[the RPA on the volume (on r2SCAN's orbitals)] Sr2Al2SiO7 (Cmm2): equilibrium volume V_0 within the random phase approximation (RPA) = 13.57 Å3/atom
[hybrid DFT (HSE06)] Ba3In2O5F2 (I4/mmm): calculated minimum direct band gap = 4.30 eV
[derived from the RPA on formation and cohesion (on r2SCAN's orbitals)] Ba3Ta4O12 (Im-3m): RPA formation energy per O atom = -4.99 eV
[diffusion Monte Carlo on cohesion (with LDA's fixed nodes, against r2SCAN)] Ba3Sb2O (Pbam): DMC correction to the cohesive energy = -0.09 eV/atom